Within optB88-vdW//r2SCAN+rVV10, the reaction O-H* + MoO2Br2 → O-MoOBr2(OH)* on a-SiO2 slab with 4.1 surface OH per nm² (surface cell area 1.45 nm²) (remark: r2SCAN+rVV10 missed its lab check on barriers; one patch of a glass that a learned potential made; the slab has a lower form) is found to have an activation energy from the adsorbed state of 0.77 eV and a saddle-point energy relative to the isolated reactants of -0.29 eV.

The reaction InCl3(g) → InCl2* + Cl* (dissociative adsorption) at two bonded surface atoms (bare Si and bare Si) on H-terminated Si(110) except at the reaction site (1.25 nm² supercell) was studied in r2SCAN+rVV10 (remark: this method missed its lab check on barriers; no saddle was found), where its E_a (relative to the path's starting point) equals 0.00 eV.

The reaction Si-H* + Si2H6 → Si-SiH2(SiH3)* + H2 on Si0.5Ge0.5(100)-2×1 surface with one hydrogen atom bonded to each end of every dimer (surface cell area 1.22 nm²) was studied in ωB97M-V//r2SCAN+rVV10 (remark: r2SCAN+rVV10 missed its lab check on barriers; one random arrangement of the alloy; other bonds change too), where its activation energy from the adsorbed state equals 2.55 eV and its saddle-point energy relative to the isolated reactants equals 2.05 eV.

Within RPBE//r2SCAN+rVV10, the etch step *Al + *Cl → AlCl(g) (the Al is an adatom, and takes Cl from the terrace) on RuAl(110) with 1.0 Cl per nm² on the terrace (1.00 nm² supercell) (remark: not checked against measurements; its electronic state is in doubt; r2SCAN+rVV10's magnetism here may be an artefact) is found to have a ΔE‡ of 0.28 eV, an E_a,rev (from the adsorbed products) of 0.95 eV and an overall activation energy with desorption included, taken as the largest climb from any state to a later one of 2.60 eV.